Calculated properties

With transition-state theory on r2SCAN+rVV10, we obtain for Co(CO)3(NO) adsorbed on a full inhibitor layer of aniline (bound by aniline → C6H6N* + ½ H2; 4.5 per nm²), less one molecule per cell, on clean TiN(100) (at a gas pressure of 10 Pa, in a 1.78 nm² simulation cell) (remark: not checked against measurements; it binds more strongly between the inhibitors; rates may be too high at low temperature; with estimated vibrations) a log10 of the equilibrium fractional coverage by the intact molecule at 250 °C, ignoring reactions of -8.5. With transition-state theory on ωB97M-V//r2SCAN+rVV10, we obtain for the reaction Mo(PhEt)2 → Mo(PhEt)* + PhEt (Mo(PhEt)2 = bis(ethylbenzene)molybdenum) on bare amorphous HfO2 (1.19 nm² cell, gas at 10 Pa) (remark: r2SCAN+rVV10 missed its lab check on sticking probabilities; a higher saddle may lie on the way; a lower path may exist; an unconfirmed saddle; an upper limit; one patch of a glass that a learned potential made) a lg of the reactive collision probability at the surface at 250 °C of -9.8. With transition-state theory on r2SCAN+rVV10, we obtain for the reaction HfCp(NMe2)3 → Hf(C5H5)(NMe2)2* + NMe2* (HfCp(NMe2)3 = (cyclopentadienyl)tris(dimethylamido)hafnium) at a full inhibitor layer of butyltrihydroxysilane (bound by Si(nBu)(OH)3 → SiC4H11O3* + ½ H2; 5.4 per nm²), less one molecule per cell, on bare Cu(111) (1.48 nm² cell, gas at 10 Pa) (remark: not checked against measurements; a surface atom is drawn up, over an unknown barrier; from a constrained structure, not a true saddle; the final products' energy is unknown; the inhibitors move aside, over an unknown barrier; the reference layer relaxed to a lower form; with estimated vibrations) a log10 of the net rate per site in s⁻¹ at 150 °C, ignoring competing reactions of -51.9, a log10 of the net rate per site in s⁻¹ at 250 °C, ignoring competing reactions of -43.0 and a log10 of the net rate per site in s⁻¹ at 350 °C, ignoring competing reactions of -37.0. With optB88-vdW//r2SCAN+rVV10, we obtain for the reaction SiH3(NSi2H6) → SiH3* + NSi2H6* at a full inhibitor layer of butanethiol (bound by BuSH → C4H9S* + ½ H2; 6.1 per nm²), less one molecule per cell, on W(110) (clean surface) (supercell area of 1.48 nm²) (remark: not checked against measurements; other bonds change too; the inhibitors move aside, over an unknown barrier; the reference layer relaxed to a lower form) a ΔE_rxn (separated reactants → adsorbed products) of -1.53 eV. With transition-state theory on optB88-vdW//r2SCAN+rVV10, we obtain for the reaction RuCp2 → C10H9Ru* + H* (by C-H scission; RuCp2 = bis(cyclopentadienyl)ruthenium) at a full inhibitor layer of ethanol (bound by EtOH → C2H5O* + ½ H2; 5.7 per nm²) on Ru(0001) (clean surface) (at a gas pressure of 10 Pa, in a 1.57 nm² simulation cell) (remark: not checked against measurements; an unconfirmed saddle; the inhibitors move aside, over an unknown barrier; with estimated vibrations) an Arrhenius activation energy at 250 °C, relative to the adsorbed state of 1.26 eV and a log10 of the surface reaction rate constant relative to the adsorbed state, k in s⁻¹, T = 250 °C of -0.1. With transition-state theory on ωB97M-V//r2SCAN+rVV10, we obtain for the reaction O-H* + Ru(EtCp)2 → O-Ru(EtCp)* + EtCpH (Ru(EtCp)2 = bis(ethylcyclopentadienyl)ruthenium) at a full inhibitor layer of octylphosphonic acid (bound by OctPO3H2 + OH* → PC8H18O3* + H2O; 4.1 per nm²), less one molecule per cell, on a-SiO2 slab with 4.1 surface OH per nm² (at a gas pressure of 10 Pa, in a 1.45 nm² simulation cell) (remark: not checked against measurements; from a constrained structure, not a true saddle; one patch of a glass that a learned potential made; the reference layer relaxed to a lower form; the separated products may be too high; the slab has a lower form; with estimated vibrations) a log10 of the net rate per site in s⁻¹ at 150 °C, ignoring competing reactions of -36.1, a log10 of the net rate per site in s⁻¹ at 250 °C, ignoring competing reactions of -29.9 and a log10 of the net rate per site in s⁻¹ at 350 °C, ignoring competing reactions of -25.6. Calculations on the reaction Ru(tmm)(CO)3 → C7H5O3Ru* + H* (by C-H scission; Ru(tmm)(CO)3 = tricarbonyl(trimethylenemethane)ruthenium) at a full inhibitor layer of pyridine (bound by pyridine → C5H4N* + ½ H2; 4.2 per nm²), less one molecule per cell, on bare Pt(111) (1.67 nm² cell) with r2SCAN+rVV10 (remark: the inhibitors move aside, over an unknown barrier) yield a partial charge of the reacting C atom at the transition state from Bader analysis of -0.19 e and a partial charge of the reacting H atom at the transition state from Bader analysis of 0.04 e.